{"formula": "P-4m2 GaAlAs2 with 6.8×10²⁰ O atoms/cm³ occupying 3.12% of the As positions", "case": "ordered alloy, periodic neutral dopants, undoped r2SCAN lattice, site symmetry m, no SOC", "xc": "TASK on r2SCAN geometries", "remark": "not checked against measurements; another form is close in energy, and other methods may prefer it", "CB velocity ratio (doped/undoped, corrected for zone folding, at the EF expected for 1 e⁻ per dopant)": 0.93, "spectral weight of the unfolded conduction band at the hypothetical EF for n = N_dopant [%]": 73, "projection of the conduction band onto O atoms at the Fermi energy for one electron per dopant atom [%]": 0.8, "percentage contribution of the replaced atom to the undoped conduction band, at the level it would fill to if each dopant gave one electron [%]": 1.2}